Computed values

NiVO4 (space group P-1) | r²SCAN+U | D_calc: 5.02 g/cm^3 | ΔE vs. competing phases: 138 meV/atom
TiTa2CO2 (space group Pm) | r²SCAN | V/N: 11 Å3/atom
cubic NiP2 (space group Pa-3) | r²SCAN | enthalpy of formation: -0.4 eV/atom [experiment: NiP2 (C2/c): formation enthalpy -0.4467 eV/atom (298 K, relative to white phosphorus)]
NaNi2O4 (space group P21/m) | r²SCAN+U | V/N: 11 Å3/atom